Calculations on cubic MgAlTi6N8 (space group Fm-3m) with r2SCAN, from the optical spectrum yield a ħω_p (Drude) of 5.69 eV.